Calculated properties

compound & system & method & remark & core-level Ag 3d5/2 binding energy (from the Fermi level, calibrated to one measured line) [eV] & core-level Ag 3d5/2 binding-energy shift (relative to the substrate's own line) [eV] \\
\hline
pristine Ag(111) & surface Ag atom (bonded to H and 9 Ag; 0.1 Å above the adsorbate-free surface's top heavy atom; one of 2 alike) beside the adsorbed product of the step N2H4 → NHNH2* + H* (N2H4 dissociates at a bond to H), adsorbate coverage of 0.87 per nm² & PBEsol ΔSCF on r2SCAN+rVV10 geometries & the product may have lower forms & 368.27 & -0.04 \\